Task: estimate the transition-state theory on r²SCAN+rVV10 result for the reaction Si-C + HF → Si-F + H-C of one molecule with one Si-C bond in organosilicate glass (SiCOH) with 25% of its bridges as Si-CH2-Si (Si32C16O48H32 model) (attack at the Si of one SiO2C2 unit, 1.87 Å bond picked for low final-state energy, leaving C attached to 2 H and 2 Si at 107°, 111° and 116° to this bond) (remark: not checked against measurements; the glass is a bond-switching model; no tunnelling or back reaction).
Answer: base-10 logarithm of the ZPE-inclusive rate prefactor in s⁻¹ at 25 °C 13.9, log10 of the rate constant in s⁻¹ from the pre-reaction complex at 400 °C -0.2, log₁₀ of the pseudo-first-order rate constant per bond in s⁻¹, in equilibrium with gas at 1 bar and 400 °C -3.2, base-10 logarithm of the ZPE-inclusive rate prefactor in s⁻¹ at 400 °C 12.9, log10 of the rate constant in s⁻¹ from the pre-reaction complex at 900 °C 5.1 and log₁₀ of the pseudo-first-order rate constant per bond in s⁻¹, in equilibrium with gas at 1 bar and 900 °C 0.7

Q: What does transition-state theory on r²SCAN+rVV10 give for the reaction Si-O + NH3 → Si-NH2 + H-O of one molecule with one Si-O bond in organosilicate glass (SiCOH) with two methyl groups to three Si (modelled as Si27C18O45H54) (at one 1.63 Å bond picked for a low product, with the attacked Si bonded to 3 O and 1 C, and the leaving O to 2 Si at an angle of 138° to the bond) (remark: not checked against measurements; the glass is a bond-switching model; rough, as the saddle's unstable mode wasn't resolved; no tunnelling or back reaction)?
A: The base-10 logarithm of the ZPE-inclusive rate prefactor in s⁻¹ at 25 °C is 13.8, the log10 of the rate constant in s⁻¹ from the pre-reaction complex at 400 °C is 8.3, the log₁₀ of the pseudo-first-order rate constant per bond in s⁻¹, in equilibrium with gas at 1 bar and 400 °C is -3.1, the base-10 logarithm of the ZPE-inclusive rate prefactor in s⁻¹ at 400 °C is 13.4, the log10 of the rate constant in s⁻¹ from the pre-reaction complex at 900 °C is 10.3 and the log₁₀ of the pseudo-first-order rate constant per bond in s⁻¹, in equilibrium with gas at 1 bar and 900 °C is 0.5.